Simulation summary

Task: estimate the TASK result for ordered Cs<sub>0.5</sub>Rb<sub>0.25</sub>K<sub>0.25</sub>CdSb in C2/m, monoclinic.
Answer: calculated band gap 0.85 eV

Q: What does PBEsol+DMFT give for CaRh<sub>3</sub>Si<sub>2</sub> in P6/mmm, hexagonal?
A: The calculated band gap is 0.00 eV.

Q: What does LDA give for Ba2CPNIBr in Pm?
A: The calculated band gap is 2.64 eV.

Task: estimate the HSE06 result for CaBr<sub>2</sub> in R-3m, rhombohedral.
Answer: calculated band gap 5.76 eV

Q: What does HSE06 give for Mo<sub>2</sub>Co<sub>5</sub>Rh in Amm2, orthorhombic?
A: The calculated band gap is 0.00 eV.

Q: What does HSE06 give for EuMg<sub>5</sub> in Cmmm, orthorhombic (remark: not the ground state)?
A: The calculated band gap is 0.00 eV.

Task: estimate the PBEsol result for BeZn2SeTe2 in Imm2.
Answer: calculated band gap 1.57 eV

Q: What does HSE06 give for Sr<sub>3</sub>MgFe<sub>2</sub>O<sub>9</sub> in P-3m1, trigonal (-4.5% biaxial strain in the (0001) plane)?
A: The calculated band gap is 1.37 eV.